Calculations on the point defect C_i in tetragonal HfO2 with DD-RSH-CAM (remark: a lower state may be missing; a further charge may be stable; this method missed its lab check) yield a most positive stable charge of 4 e and a lowest stable net charge of 0.00 e.